First-principles data

* B at the symmetric Σ9 (221)[1-10] tilt GB in Cu (fcc), interstitial solute, areal density 2.61 nm⁻²: PBEsol + Landauer transport (remark: the same calculation in r2SCAN missed its lab check on pure metals' clean boundaries; may not be converged) solute-induced increase in specific grain boundary resistance 0.007 fΩ m², AR 0.254 fΩ m², mean reflection coefficient for electrons 22.4 %, area-normalized Landauer conductance 0.8842 ×10¹⁵ S/m²
* O segregated at the fcc Rh Σ5 (210)[001] symmetric tilt GB, interstitial solute, areal density 3.1 nm⁻²: LAK + Landauer transport (remark: the same calculation in r2SCAN missed its lab check on pure metals' clean boundaries; may not be converged) solute-induced increase in specific grain boundary resistance 0.123 fΩ m², AR 0.425 fΩ m², mean reflection coefficient for electrons 50.2 %, area-normalized Landauer conductance 1.181 ×10¹⁵ S/m²
* Ru at the Σ5 (310)[001] symmetric tilt grain boundary in bcc Mo, substituting for Mo, 6.37 solute atoms per nm²: PBEsol + Landauer transport (remark: the same calculation in r2SCAN missed its lab check on pure metals' clean boundaries; may not be converged) solute-induced increase in specific grain boundary resistance 0.096 fΩ m², AR 0.734 fΩ m², mean reflection coefficient for electrons 48.1 %, area-normalized Landauer conductance 0.6558 ×10¹⁵ S/m²
* substitutional Ti on the Ru site at the Σ5(310)[001] symmetric tilt grain boundary of CsCl-type RuAl, solute concentration per unit boundary area: 3.55 nm⁻²: LAK + Landauer transport (remark: the same calculation in r2SCAN missed its lab check on pure metals' clean boundaries; may not be converged) solute-induced increase in specific grain boundary resistance 0.32 fΩ m², AR 2.89 fΩ m², mean reflection coefficient for electrons 79.0 %, area-normalized Landauer conductance 0.2737 ×10¹⁵ S/m²
* Cu substituting for Al at the Σ3 (112)[1-10] symmetric tilt grain boundary in CsCl-type NiAl, solute concentration per unit boundary area: 2.49 nm⁻²: r²SCAN + Landauer transport (remark: this method missed its lab check on pure metals' clean boundaries; may not be converged) solute-induced increase in specific grain boundary resistance 0.045 fΩ m², AR 0.336 fΩ m², mean reflection coefficient for electrons 26.0 %, area-normalized Landauer conductance 0.7745 ×10¹⁵ S/m²
* Ti at the symmetric tilt GB in hcp Ru with boundary plane (10-11) and tilt axis [1-210], on Ru sites, solute coverage 7.6 atoms/nm²: r²SCAN + Landauer transport (remark: this method missed its lab check on pure metals' clean boundaries; may not be converged) solute-induced increase in specific grain boundary resistance 0.463 fΩ m², AR 0.748 fΩ m², mean reflection coefficient for electrons 54.9 %, area-normalized Landauer conductance 0.7337 ×10¹⁵ S/m²